First-principles data

crystal	space group	system	method	result	measured
LaLuSe3	Pnma	-	r²SCAN	formation energy -2.2 eV per atom	-
Ca3SbN	P63/mmc	-	HSE06	calculated band gap 1.7 eV	-
SrCuSF	Cmme	-	PBE	net magnetic moment 0.0 μB per atom	-
LiAl2TaN4	I-4	-	r²SCAN	calculated band gap 3.5 eV	-
Na2Nb2TeS3	P3m1	-	r²SCAN	density 4.82 g/cm³; energy above competing phases 46 meV/atom; cohesive energy 4.49 eV/atom	-
La2ThO4F2	P-3m1	-	r²SCAN	highest vibration at Γ, without the longitudinal shift 541 cm⁻¹; scattering efficiency of the strongest Raman line between 120 and 400 cm⁻¹ 65.8 10⁻⁹ per cm and steradian; scattering efficiency of all the Raman lines between 120 and 400 cm⁻¹, longitudinal ones aside 146.1 10⁻⁹ per cm and steradian; share of the strongest Raman line between 120 and 400 cm⁻¹ in the spectrum's area 16 %	-
As8O13	R3m	-	r²SCAN+D4	net magnetic moment 0.0 μB per atom	-
NaCu2Si	R-3m	-	r²SCAN	phonon-limited resistivity at 300 K along the best direction 7.77 μΩ cm; ratio of the highest to the lowest resistivity by direction 7.76; phonon-limited resistivity at 77 K by Ziman's formula in r2SCAN 1.95 μΩ cm; rise of the phonon-limited resistivity with temperature at 300 K in r2SCAN 0.36 % per K; Drude lifetime of the electrons at 300 K in r2SCAN 12.3 fs; plasma energy in r2SCAN 6.02 eV	-
aluminum oxyiodide (AlOI)	Pmmn	-	HSE06	calculated least direct gap 3.11 eV	-
Ca6Tl5F2	I4/mmm	wavelength: 633, thickness: 10	r²SCAN+rVV10	least plasma energy over polarisations 0.27 eV; reflectance at 633 nm 80 %; plasmonic quality −ε1/ε2 at 633 nm 2.03; lightness L* 86; redness a* 2; yellowness b* 25	-
pilsenite (Bi4Te3)	-	-	r²SCAN+D4	density 8.27 g/cm³; energy above competing phases -6 meV/atom; states at Fermi level 0.02 per eV per atom	density = 8.45 g/cm³ (pilsenite)
LiTeF5	I4	-	HSE06	calculated band gap 7.1 eV	-
ZnICl	Pna21	-	r²SCAN	net magnetic moment 0.0 μB per atom	-
KSrNi2P2	P-3m1	-	r²SCAN	volume 21 Å³ per atom	-
CsBaAs	F-43m	-	r²SCAN+rVV10	net magnetic moment 0.0 μB per atom	-
Rb2UHfO6	P4/mmm	-	r²SCAN	formation energy -3.1 eV per atom	-